Formula & Symmetry & Theory & Color coordinate L* & a* (CIELAB colour) & Yellowness (b*) & C* (CIELAB color) \\
\hline
Ca$_4$PtAu & P4/mmm, no. 123 & DFT-r2SCAN & 90 & -10 & 7 & 12 \\
CsCl-type RhIn & - & DFT-r2SCAN & 74 & 3 & 5 & 6 \\
La$_2$MgNi$_3$P$_4$ & P$\bar{4}$m2, no. 115 & DFT-r2SCAN & 71 & 1 & -2 & 2 \\
Y$_3$Pt$_4$Si$_4$ & Immm, no. 71 & DFT-r2SCAN & 71 & -2 & 16 & 16 \\
Ca2Rh2Zn3 & C2/m & DFT-r2SCAN & 79 & 2 & 3 & 4 \\
ScPt3 & P63/mmc & DFT-r2SCAN & 79 & -2 & -5 & 6 \\
ZrIrGe & Pnma & DFT-r2SCAN & 75 & 2 & 3 & 3 \\
Cu$_2$InSi & P2$_1$/m, no. 11 & DFT-r2SCAN & 85 & 1 & -2 & 2 \\
Sc$_8$Ru$_2$Al & Imm2, no. 44 & DFT-r2SCAN & 77 & 0.00 & 1 & 1 \\
BaCu$_6$Si$_2$ & P4/mmm, no. 123 & DFT-r2SCAN & 81 & -2 & 5 & 5 \\
Sc$_6$PTe$_3$S$_2$ & C2/m, no. 12 & DFT-r2SCAN & 66 & 4 & 14 & 15 \\
Sc$_8$RuAg$_2$ & C2/m, no. 12 & DFT-r2SCAN & 75 & 1 & 2 & 2 \\